compound	symmetry	case	functional	remark	anisotropic ¹⁹⁵Pt hyperfine coupling constant b (A∥ = a + 2b) [MHz]
beta-Ga2O3	C2/m	Pt on Ga's site, charge 0, spin 1/2, on the Ga site with 6 O at a mean 2.00 Å, about C1 symmetry, nucleus: Pt with 6 O at 2.01 to 2.29 Å, part of the defect and with the most spin	DD-PBE0 on HSE06 geometries	transition-metal guests' couplings missed their lab check; the orbital term is left out, and may be large	249
gallium phosphide	-	Pt replacing Ga (Pt_Ga), charge -2, spin 1/2, about Cs symmetry, nucleus: Pt with 4 P at 2.32 to 2.33 Å, part of the defect and with the most spin	PBEsol on HSE06 geometries	transition-metal guests' couplings missed their lab check; the orbital term is left out, and may be large	226